Calculated properties

According to LAK on r2SCAN geometries, an O atom (bonded to 1 In and 2 Ga; 2.74 Å from the defect) at an O vacancy holding two H (charge 0; as two H on metals; the missing O was bonded to 1 Ga and 2 Zn; nearest metals Ga at 1.8 Å, Zn at 2.0 Å, Zn at 2.8 Å, In at 2.9 Å and Ga at 3.7 Å) in low-density non-crystalline InGaZnO₄ (mass density 4.75 g/cm³) (remark: such values missed their lab check; a learned potential made the glass) has a ¹⁷O C_Q of 4.42 MHz.